First-principles data

Crystal, Symmetry, System, Theory, Remark, Result, experiment
calcite LuBO3, -, -, r²SCAN, -, mass density 6.89 g/cm³; crystal binding energy relative to isolated atoms 7.13 eV per atom, LuBO3 (phase not stated): density = 6.9 g/cm³
AuGe7V16O48, "P-1, triclinic", -, r2SCAN+U, the magnetic order is undecided, magnetization M 0.12 μB/atom, -
BiSb7Te12, "C2/m, monoclinic", -, r2SCAN+rVV10, -, mass density 6.50 g/cm³; energy relative to competing phases -3 meV atom⁻¹; crystal binding energy relative to isolated atoms 2.76 eV per atom, -
Sr2Pb6La4V5S22, "P-1, triclinic", -, r2SCAN+rVV10, -, volume 22.7 Å³ per atom, -
Li2MgSiTe4, "Pc, monoclinic", -, HSE06, -, computed minimum vertical gap between the valence and conduction bands 2.63 eV; computed electronic band gap E_g with SOC included 2.25 eV, -
Sr2MgAlB3O9, P63/m, -, DD-r2SCANH with spin-orbit coupling, -, DD-r2SCANH minimum direct gap minus fundamental gap 0.27 eV, -
TaIr7(211) surface, "Fm-3m, cubic", -, r²SCAN, -, E_surf 3.07 J/m², -
TiTaN, "P21/m, monoclinic", -, r²SCAN, -, shear modulus G 139 GPa; elastic modulus 351 GPa, -
Cr8Mn, I4/mmm, -, r²SCAN, -, mass density 6.62 g/cm³; energy relative to competing phases 18 meV atom⁻¹; crystal binding energy relative to isolated atoms 3.44 eV per atom; electronic density of states at the Fermi level N(E_F) 0.37 per eV per atom, -
NbFeSn, "F-43m, cubic", -, r²SCAN, -, mass density 8.09 g/cm³; energy relative to competing phases 86 meV atom⁻¹; crystal binding energy relative to isolated atoms 4.81 eV per atom; electronic density of states at the Fermi level N(E_F) 0.34 per eV per atom, -
Sc6(CN2)3N4, C2/m, temperature: 1600, "PET-MAD, by classical dynamics at 300 K", -, linear thermal expansion coefficient at 300 K from molecular dynamics with a universal interatomic potential 10.1 ppm/°C, -
Ga2AlRhO6, "P21/m, monoclinic", -, HSE06, -, computed minimum vertical gap between the valence and conduction bands 3.57 eV; computed electronic band gap E_g with SOC included 3.49 eV; mass density 5.83 g/cm³; energy relative to competing phases 24 meV atom⁻¹, -
Ge7SbO15F(112) surface, "P1, triclinic", -, r²SCAN, -, E_surf 0.59 J/m², -
ScZr2TlC2S2, "R3m, rhombohedral", -, r²SCAN, -, formation energy -1.14 eV per atom, -
Y6Cu23, "Fm-3m, cubic", -, r²SCAN, -, formation energy -0.18 eV per atom, -
SrCu2ZnSe3, "Pnma, orthorhombic", -, r²SCAN, -, mass density 5.67 g/cm³; energy relative to competing phases 109 meV atom⁻¹; crystal binding energy relative to isolated atoms 3.54 eV per atom, -
Ag2AuIn3O6, C2/m, -, HSE06, -, computed energy band gap 1.36 eV, -
Ta4Ni17Te4, "P4mm, tetragonal", -, r²SCAN, -, bulk modulus 111 GPa, -
Cs6Li5AlAs2Te2Se2, "Pma2, orthorhombic", -, HSE06, -, computed energy band gap 2.04 eV, -
K4O(SO4), "P21/m, monoclinic", -, HSE06, -, computed energy band gap 2.96 eV, -
AlB12C6N10, "Amm2, orthorhombic", -, r²SCAN, -, magnetization M 0.00 μB/atom, -
MgPtBi, F-43m, -, r2SCAN+rVV10, with spin-orbit coupling, energy relative to competing phases 55 meV atom⁻¹, -
Ag3VS4, Pmn21, -, HSE06, -, computed minimum vertical gap between the valence and conduction bands 1.59 eV; computed electronic band gap E_g with SOC included 1.31 eV, -
Cr3ZnN, "P-4m2, tetragonal", -, r²SCAN, -, magnetization M 0.00 μB/atom, -
Na6Si2H5S4F, C2, -, HSE06, -, computed minimum vertical gap between the valence and conduction bands 4.94 eV; mass density 1.85 g/cm³; energy relative to competing phases 55 meV atom⁻¹, -
Ba7Ta6O21(0001) surface, "R-3m, rhombohedral", -, r²SCAN, -, r²SCAN adsorption energy E_ads of molecularly adsorbed H2 -0.10 eV, -
LaNiGa, Pnma, "(101) surface, no spin", r²SCAN, -, work function φ 2.36 eV, -
KGaH3, "P21/c, monoclinic", -, r²SCAN, -, formation energy -0.26 eV per atom, -
NaHgVO4, "Imma, orthorhombic", compare: mixture, RPBE, -, RPBE equilibrium volume 15.60 Å³ per atom; ΔE_f (RPBE) -1.554 eV per atom, -
W2NiRu, Pmmn, -, r²SCAN, -, formation energy 0.04 eV per atom, -
Na2W2O7, "Cmce, orthorhombic", -, r²SCAN, -, formation energy -2.34 eV per atom, formation enthalpy = -2401 kJ/mol
BaIr4Bi12(100) surface, "Im-3, cubic", -, r2SCAN+rVV10, -, E_surf 0.77 J/m², -